First-principles data

Within transition-state theory on optB88-vdW//r2SCAN+rVV10, the reaction O-[C4H12NSi]* + WCl5 → O-WCl4* + [C4H12NSi]Cl at a full inhibitor layer of bis(dimethylamino)dimethylsilane (bound by SiMe2(NMe2)2 + H* → SiC4H12N* + C2H7N; 2.1 per nm²) on amorphous SiO2 surface bearing 4.1 OH groups per nm² (lateral cell area 1.45 nm², under 10 Pa of gas) (remark: not checked against measurements; one patch of a glass that a learned potential made; the slab has a lower form; with estimated vibrations) is found to have a log10 of the net rate per site in s⁻¹, ignoring competing reactions (250 °C) of -17.2, a log10 of the net rate per site in s⁻¹, ignoring competing reactions (400 °C) of -13.4 and a log10 of the net rate per site in s⁻¹, ignoring competing reactions (550 °C) of -10.9.

The reaction N-[C4H8O]* + Hf(NMe2)4 → N-Hf(NMe2)3* + [C4H8O]NMe2* (Hf(NMe2)4 = tetrakis(dimethylamido)hafnium) at a full inhibitor layer of butanal (bound by butanal → C4H8O*; 0.9 per nm²) on a-Si3N4 slab terminated by NH2 (4.3 nm⁻²) and NH (4.3 nm⁻²) (lateral cell area 1.16 nm², under 10 Pa of gas) was studied in transition-state theory on r2SCAN+rVV10 (remark: not checked against measurements; its edge-sharing tetrahedra may be unusually reactive; one patch of a glass that a learned potential made; the product can fall back, so it assumes a further step that takes 1 s; the slab has a lower form; with estimated vibrations), where its log10 of the net rate per site in s⁻¹, ignoring competing reactions (150 °C) equals -22.5, its log10 of the net rate per site in s⁻¹, ignoring competing reactions (250 °C) equals -19.6 and its log10 of the net rate per site in s⁻¹, ignoring competing reactions (350 °C) equals -18.2.